InGaZnO4 (No. 10), Zn-on-Ga antisite defect paired with a H interstitial (Zn_Ga–H_i), Ga and Zn ordered in rows, charge 0, atom: Zn with 5 O at 1.94 to 2.17 Å, part of the defect by PBEsol ΔSCF on r2SCAN geometries (remark: such values missed their lab check, which had only other elements) => Zn 2p core-level shift relative to the perfect crystal 0.06 eV
amorphous In-Zn mixed oxide with a molar In-to-Zn ratio of 5:1, random atom, defectless by HSE06 ΔSCF on r2SCAN geometries (remark: not checked against measurements; a learned potential made the glass) => shift in Zn 2p core-electron binding energy (ΔCEBE) from the Zn average of the film without defects, minimum of 4 sites -0.32 eV, shift in Zn 2p core-electron binding energy (ΔCEBE) from the Zn average of the film without defects, maximum of 4 sites 0.20 eV, intersite spread in the chemical shift of the Zn 2p photoelectron binding energy (1σ, 4 sites) 0.24 eV
amorphous In-Ga-Zn oxide (In:Ga:Zn = 1:3:6), Zn atom (with a share of the trapped electrons; neighbours O at 1.95, 2.02 and 2.27 Å; nearest metal In at 2.60 Å; 3.53 Å from the defect) at interstitial H (charge -1; as a hydroxyl; nearest metals Zn at 2.4 Å, Zn at 2.5 Å, Zn at 2.6 Å, Ga at 2.6 Å and Zn at 3.0 Å) by LAK ΔSCF on r2SCAN geometries (remark: not checked against measurements; a learned potential made the glass; metals trap two of the electrons, and in HSE06 such forms are almost never as stable as charge +1; includes a lasting rearrangement of the glass; without the cell's charged background, about 0.2 eV higher per unit of positive charge) => ΔEB(Zn 2p) with respect to the pristine-film Zn average -0.06 eV
amorphous Ga-Zn oxide (Ga:Zn = 1:2), Zn atom (with a share of the trapped electrons; neighbours O at 1.95, 1.98 and 1.98 Å; nearest metal Zn at 2.59 Å; 2.32 Å from the defect) at interstitial H (charge -1; as a hydroxyl; nearest metals Zn at 2.3 Å, Zn at 2.4 Å, Ga at 2.6 Å, Ga at 2.6 Å and Ga at 2.9 Å) by r2SCAN ΔSCF (remark: not checked against measurements; a learned potential made the glass; metals trap two of the electrons, and in HSE06 such forms are almost never as stable as charge +1; without the cell's charged background, about 0.2 eV higher per unit of positive charge) => ΔEB(Zn 2p) with respect to the pristine-film Zn average 0.26 eV
amorphous In-Zn mixed oxide with a molar In-to-Zn ratio of 1:3, Zn atom (neighbours O at 1.89, 1.90, 2.11 and 2.26 Å; nearest metal Zn at 2.85 Å; 3.63 Å from the defect) at interstitial H (charge +1; as a hydroxyl; nearest metals Zn at 2.1 Å, Zn at 2.4 Å, In at 2.6 Å, In at 2.7 Å and Zn at 2.7 Å) by HSE06 ΔSCF on r2SCAN geometries (remark: not checked against measurements; a learned potential made the glass; includes a lasting rearrangement of the glass; without the cell's charged background, about 0.2 eV higher per unit of positive charge) => ΔEB(Zn 2p) with respect to the pristine-film Zn average 0.67 eV
a-InGaZnO (In:Ga:Zn = 2:1:2), Zn atom (neighbours O at 1.84, 1.93, 1.97 and 2.12 Å; nearest metal In at 2.85 Å; 3.42 Å from the defect) at interstitial H (charge +1; as a hydroxyl; nearest metals In at 2.5 Å, In at 2.7 Å, In at 2.8 Å, Zn at 2.8 Å and In at 2.9 Å) by r2SCAN ΔSCF (remark: not checked against measurements; a learned potential made the glass; includes a lasting rearrangement of the glass; without the cell's charged background, about 0.2 eV higher per unit of positive charge) => ΔEB(Zn 2p) with respect to the pristine-film Zn average -0.41 eV
a-InGaZnO (In:Ga:Zn = 4:2:3), Zn atom (neighbours O at 1.91, 1.98, 1.98 and 2.00 Å; nearest metal Zn at 2.80 Å), no defects, quench #4 by LAK ΔSCF on r2SCAN geometries (remark: not checked against measurements; a learned potential made the glass) => ΔEB(Zn 2p) with respect to the pristine-film Zn average 0.26 eV
amorphous In-Ga-Zn oxide (In:Ga:Zn = 1:2:1), metal atom (of those within 4 Å) whose 1s level changes most at interstitial H (charge +1) by HSE06 ΔSCF on r2SCAN geometries (remark: not checked against measurements; a learned potential made the glass; without the cell's charged background, about 0.2 eV higher per unit of positive charge; some sites include a lasting rearrangement of the glass) => mean Zn 2p core-level binding-energy shift over 5 Zn sites (relative to the Zn mean in the defect-free film) 0.30 eV, Zn 2p CLS (min. of 5 Zn sites, site BE minus average Zn BE in the defect-free film) 0.21 eV, Zn 2p core-level binding energy shift relative to the Zn average in the defect-free film (maximum over 5 sites where the atom is Zn) 0.41 eV
amorphous In-Ga-Zn oxide (In:Ga:Zn = 1:1:4), Zn atom (with a share of the trapped electrons; neighbours O at 2.03, 2.03 and 2.04 Å; nearest metal Zn at 2.67 Å; 1.66 Å from the defect) at an O vacancy holding one H (charge -1; as H on metal; the missing O was bonded to 1 Ga and 2 Zn; nearest metals Zn at 1.6 Å, Zn at 1.7 Å, Zn at 2.1 Å, Zn at 2.2 Å and Zn at 3.3 Å) by r2SCAN ΔSCF (remark: not checked against measurements; a learned potential made the glass; it may ionize in a larger cell; metals trap two of the electrons, and in HSE06 such forms are almost never as stable as charge +1; includes a lasting rearrangement of the glass; without the cell's charged background, about 0.2 eV higher per unit of positive charge) => ΔEB(Zn 2p) with respect to the pristine-film Zn average -0.01 eV
ZnO, Ta replacing Zn (Ta_Zn), charge +3, atom: Zn with 3 O at 1.90 Å, 5.4 Å from the defect by r2SCAN ΔSCF (remark: such values missed their lab check, which had only other elements) => Zn 2p core-level shift relative to the perfect crystal 1.66 eV, initial-state contribution to the Zn 2p core-level shift relative to the perfect crystal 1.83 eV, final-state contribution to the Zn 2p core-level shift relative to the perfect crystal -0.17 eV
amorphous In-Zn mixed oxide with a molar In-to-Zn ratio of 1:2, Zn atom (neighbours O at 1.95, 2.03, 2.04 and 2.49 Å; H at 1.69 Å; nearest metal In at 2.89 Å; 1.69 Å from the defect) at interstitial H (charge -1; as H on metal; nearest metals Zn at 1.7 Å, Zn at 1.8 Å, In at 2.1 Å, Zn at 3.1 Å and Zn at 3.7 Å) by LAK ΔSCF on r2SCAN geometries (remark: not checked against measurements; a learned potential made the glass; usually not the lowest form at this charge; without the cell's charged background, about 0.2 eV higher per unit of positive charge) => ΔEB(Zn 2p) with respect to the pristine-film Zn average 0.09 eV
a-InGaZnO (In:Ga:Zn = 3:1:2), Zn atom (neighbours O at 1.97, 2.02, 2.12 and 2.17 Å; H at 1.71 Å; nearest metal Ga at 2.74 Å; 1.71 Å from the defect) at interstitial H (charge -1; as H on metal; nearest metals Zn at 1.7 Å, Ga at 1.8 Å, In at 2.6 Å, Ga at 3.2 Å and Zn at 3.2 Å) by LAK ΔSCF on r2SCAN geometries (remark: not checked against measurements; a learned potential made the glass; usually not the lowest form at this charge; without the cell's charged background, about 0.2 eV higher per unit of positive charge) => ΔEB(Zn 2p) with respect to the pristine-film Zn average -0.37 eV